Computed values

We ran DFT-r2SCAN on trigonal La₂LuO₉Sc₃ [P3m1, No. 156] and found that its orientationally averaged effective hole mass (harmonic average) is 7.408 m₀.
When orthorhombic CuGe₆Y₂ [Amm2, No. 38] (+2% strain applied along the [010] axis) is calculated with PET-OMat-S (machine-learned potential), the energy relative to the unstrained structure is 2.280 meV/atom and the σ (uniaxial, tension positive) is 1.852 GPa.
When rhombohedral CKNO [R3m, No. 160] is calculated with mBJ, the electron effective mass is 0.75 m₀.
When Pd4SiGe3 [Pmm2] is calculated with optB86b-vdW (remark: doubtful: it includes the strain energy of another functional's geometry), the formation energy from the elements is 0.4 eV/atom.